[HSE06] tetragonal lithium cyanamide (Li₂CN₂) (#139): theoretical band gap = 4.88 eV
[r²SCAN+rVV10] monoclinic ZnSnSbP(010) slab (#9): surface energy σ = 0.75 J/m2